Calculated properties

Compound	Symmetry	System	Theory	Result
zirconium platinum nickel silicide (Zr2Pt3NiSi4)	P-4m2	neutral platinum vacancy (V_Pt) (5-fold site), 40 atoms/cell	WC	electronic density of states near the Fermi level (within about 0.4 eV) 0.470 states/eV per atom
Ba-Mg-Au-Zn compound BaMgAu2Zn2	P-3m1	(10-10) surface plane, 7.8 Å thick film	PBEsol	WF 2.94 eV